Simulation summary

monoclinic cesium rubidium thallium iodide Cs2RbTl3I6 in #12 by r²SCAN+rVV10 → Cs-site Vzz -2.34 ×10²¹ V/m², Cs quadrupolar asymmetry parameter ηQ 0.27, size of the Cs NMR quadrupolar coupling CQ 0.194 MHz, position of the highest-frequency peak in the cesium NQR spectrum 0.041 MHz, Rb-site Vzz -1.36 ×10²¹ V/m², Rb quadrupolar asymmetry parameter ηQ 0.23
tetragonal Ru-Ir-Zn compound RuIrZn in #107 by DFT-r2SCAN → Ru-site Vzz -2.22 ×10²¹ V/m², Ru quadrupolar asymmetry parameter ηQ 0.00, size of the Ru NMR quadrupolar coupling CQ 24.7 MHz, position of the highest-frequency peak in the ruthenium NQR spectrum 7.41 MHz, Zn-site Vzz -4.05 ×10²¹ V/m², Zn quadrupolar asymmetry parameter ηQ 0.00
monoclinic zinc nickel scandium oxide ZnNiScO4 in #15 by DFT-HSE06 → calculated band gap Eg 2.00 eV
tetragonal Sr-Ir-Pd-Ga compound SrIrPdGa2 in #119 by DFT-r2SCAN → CIE L* 81, CIELAB red-green coordinate a* -3, b* 10, CIE 1976 a,b chroma 11
Rb2BaZn2O4 in C2/m by DFT-r2SCAN → average net Bader charge per Rb atom 0.82 e, average net Bader charge per Ba atom 1.52 e, average net Bader charge per Zn atom 1.15 e, average net Bader charge per O atom -1.36 e
tetragonal gallium iodide GaI in #139 by r²SCAN+rVV10 shifted to the HSE06 gap → refractive index n (λ → ∞) 2.82, clamped-ion dielectric permittivity ε(∞) 7.93, n at 589 nm 3.34, Δn (long-wavelength limit) 0.055, double refraction for 589 nm light 0.360, photon energy hν at the 1 per micron onset of direct absorption 2.17 eV
monoclinic SrZr(PO4)2 in #12 by DFT-r2SCAN → B/G 1.58, longitudinal speed of sound 5.77 km s⁻¹, transverse speed of sound 3.38 km s⁻¹, mean sound speed 3.75 km s⁻¹, Debye temperature 463 K, glass limit of κ_lat 1.2 W/(m·K)
monoclinic silver plutonium fluoride Ag3PuF8 in #12 by r²SCAN+U → bare plasma frequency ωpl 0.42 eV, vF,rms 0.51 ×10⁵ m/s, figure of merit ρ0λ 153 ×10⁻¹⁶ Ω m², smallest principal plasma frequency 0.24 eV, largest principal plasma frequency 0.59 eV, resistivity–mean free path product along the best axis 79.5 ×10⁻¹⁶ Ω m²
hexagonal tantalum aluminum boride Ta3AlB8 in #191 by DFT-r2SCAN → average atomic basin volume of tantalum from Bader analysis 11.5 Å^3, average atomic basin volume of aluminum from Bader analysis 4.3 Å^3, average atomic basin volume of boron from Bader analysis 8.6 Å^3
orthorhombic Ba-Pd-Ga compound Ba3Pd3Ga8 in #71 by DFT-r2SCAN → reflectance at 450 nm 52 %, reflectance at 550 nm 57 %, reflectance at 633 nm 57 %, reflectance at 650 nm 56 %
Ca4Ni3(CN)2C in C2/m by DFT-r2SCAN → reflectance at 450 nm 35 %, reflectance at 550 nm 36 %, reflectance at 633 nm 42 %, reflectance at 650 nm 44 %
RbInThCl6 in P-31c by r²SCAN+rVV10 → Rb-site Vzz 2.26 ×10²¹ V/m², Rb quadrupolar asymmetry parameter ηQ 0.00, size of the Rb NMR quadrupolar coupling CQ 7.31 MHz, position of the highest-frequency peak in the rubidium NQR spectrum 3.65 MHz, In-site Vzz 2.82 ×10²¹ V/m², In quadrupolar asymmetry parameter ηQ 0.00